* O10Sr5Ta2 (P21), (010)-oriented surface: r2SCAN surface energy σ 0.80 J m⁻²